DFT results

Q: What does r2SCAN give for SrMg2ZnF8 [Cmmm, orthorhombic]?
A: The ΔE_f is -3.53 eV per atom.

Task: estimate the r2SCAN result for SrNi2Ge [R-3m, rhombohedral].
Answer: ΔE_f -0.41 eV per atom

Task: estimate the r2SCAN+rVV10 result for CsNaSeCl6 [P312].
Answer: ΔE_f -1.26 eV per atom

Task: estimate the r2SCAN result for Mg4Pt3 [R-3m, rhombohedral].
Answer: ΔE_f -0.81 eV per atom

Task: estimate the r2SCAN result for La6Ir3Te [P21/m].
Answer: ΔE_f -0.97 eV per atom

Q: What does r2SCAN give for Cr3Rh3S8 [P-1, triclinic]?
A: The ΔE_f is -0.78 eV per atom.

Q: What does r2SCAN give for Sr2Pt2Au [Immm, orthorhombic]?
A: The ΔE_f is -0.88 eV per atom.

Task: estimate the r2SCAN+rVV10 result for Fr3Ca2I2Br5 [I4/mmm, tetragonal].
Answer: ΔE_f -2.11 eV per atom

Q: What does r2SCAN give for Pd2AgGa [P4/mmm, tetragonal]?
A: The ΔE_f is -0.45 eV per atom.

Q: What does r2SCAN give for Mg8IrGa2 [C2/m, monoclinic]?
A: The ΔE_f is -0.20 eV per atom.

Task: estimate the r2SCAN result for FrAuTl2 [Cmcm].
Answer: ΔE_f -0.18 eV per atom

Task: estimate the r2SCAN result for Sc5Ni4Zn [P4/mmm, tetragonal].
Answer: ΔE_f -0.45 eV per atom

Q: What does r2SCAN give for Y5Ru4Pd [P4/mmm, tetragonal]?
A: The ΔE_f is -0.44 eV per atom.

Q: What does r2SCAN give for Fe2GaAl [P4/mmm]?
A: The ΔE_f is -0.19 eV per atom.

Task: estimate the r2SCAN result for Zr2Ir4Zn3 [C2/m, monoclinic].
Answer: ΔE_f -0.61 eV per atom

Task: estimate the r2SCAN result for Pd6GaSn [P4/mmm].
Answer: ΔE_f -0.47 eV per atom